NiAgCu₅(100) surface (I4mm, #107), 3.9 Å film / HSE06 (remark: doubtful) / electron work function: 4.2 eV
V₂Ru₂Ga(010) surface (Cmcm, #63), 10.6 Å film / MS-PBEl / electron work function: 5.0 eV
CaLaZnIn(110) surface (F4̄3m, #216), 8.0 Å film / PBEsol / electron work function: 3.4 eV
SrScHfPt₂, slab model of the (100) surface, about 9 Å thick, with Au for the outermost Pt / HSE06 / electron work function: 3.5 eV
Ti₂Ag₅(110) surface (I4/mmm, #139), 4.1 Å film / HSE06 / electron work function: 4.0 eV
HfMoN (P4/nmm), (100) surface, 9.5 Å film / optB88-vdW / electron work function: 3.8 eV
SrAu₄ZnIn, slab model of the (100) surface, about 7 Å thick, with Pt for the outermost Au / HISS / electron work function: 3.8 eV
YSc2N (R-3m), (11-20) surface, 8.1 Å film / LDA / electron work function: 2.4 eV
Y₂Ni₂Ga(100) surface (Immm, #71), 8.3 Å film / HSE12s / electron work function: 3.5 eV
BaOsF6 (R-3m), (11-20) surface, 7.5 Å film / PBEsol / electron work function: 5.2 eV
Ca₂Sn₂AsP(110) surface (P4mm, #99), 5.9 Å film / HSE06 / electron work function: 4.0 eV
IrRhZn₄Si₂(112̄0) surface (P6̄m2, #187), 10.1 Å film / HISS (remark: doubtful: the cell's symmetry or starting geometry may have kept it from a lower structure) / electron work function: 4.9 eV
V2Ni3 (Cmcm), (100) surface, 12.6 Å film / r2SCAN+rVV10 / electron work function: 4.6 eV
Ir₄Cu(101) surface (I4/m, #87), 6.4 Å film / HSEsol / electron work function: 4.9 eV
ScZrGa₄(010) surface (Imm2, #44), 13.1 Å film / HSE12 / electron work function: 4.3 eV
Ga₃AlBAs₅(100) surface (Imm2, #44), 5.8 Å film / PBEsol (remark: doubtful) / electron work function: 5.0 eV
LaAuCu2, (11-20) film, about 9 Å thick (on the ordered crystal's own axes), with Ag for the outermost Au / PBEsol / electron work function: 3.7 eV
TaMnPt2 (I4/mmm), (100) surface, 3.9 Å film / PBEsol / electron work function: 4.8 eV
Au5Cu4 (I4/mmm), (001) surface, 7.3 Å film / HSE06 (remark: doubtful: the k-mesh, or the interpolation on it, may be too coarse) / electron work function: 4.6 eV
Y₅NiSe₄(001) surface (I4/m, #87), 11.4 Å film / HSE06 / electron work function: 3.1 eV
Ta₃Zn₂N(001) surface (P4₁32, #213), 3.5 Å film / r²SCAN (remark: doubtful: the k-mesh, or the interpolation on it, may be too coarse) / electron work function: 4.0 eV
VMo₄(0001) surface (R3̄m, #166), 8.9 Å film / PBEsol / electron work function: 4.0 eV
Ni7Si3 (C2/m), (100) surface, 17.9 Å film / PBEsol / electron work function: 4.8 eV
Ca4La (R-3m), (11-20) surface, 3.8 Å film / PBEsol / electron work function: 2.9 eV
Na2PtS2 (Immm), (010) surface, 16.5 Å film / PBEsol / electron work function: 4.7 eV
Y₅InTe₄, slab model of the (001) surface, about 9 Å thick (on the ordered crystal's own axes), with Ga for the outermost In / BEEF-vdW / electron work function: 3.4 eV
Mg6Ir2Rh, (0001) film, about 8 Å thick (on the ordered crystal's own axes) / PBEsol / electron work function: 3.3 eV
Nb₅Mo₄(110) surface (I4/mmm, #139), 13.6 Å film / HSE06 / electron work function: 4.6 eV
LaYCu₂Si₂(112̄0) surface (P3̄m1, #164), 4.1 Å film / r2SCAN+D3(BJ)-ATM (remark: doubtful: the cells may differ in a second way, such as a distortion that only some of them made, so their differences needn't come from the stated change) / electron work function: 3.0 eV
Zr₄N(110) surface (Cmce, #64), 11.1 Å film / PBEsol / electron work function: 3.2 eV
La₆Ag₅Al(010) surface (Cmmm, #65), 8.0 Å film / r²SCAN / electron work function: 3.0 eV
CuGe2P3 (Cc), (010) surface, 11.3 Å film / GAM (remark: doubtful) / electron work function: 4.7 eV